Calculated properties

When N_As near the interface of Al₂O₃ on In₀.₅Ga₀.₅As(001) with As termination (3.8 Å into the In0.5Ga0.5As from interface 1, the upper As-terminated (001) face of In0.5Ga0.5As against Al2O3) is calculated with TASK (remark: one site in one model; shallow levels aren't counted), the stable charge across the gap of In0.5Ga0.5As is 0.00 e.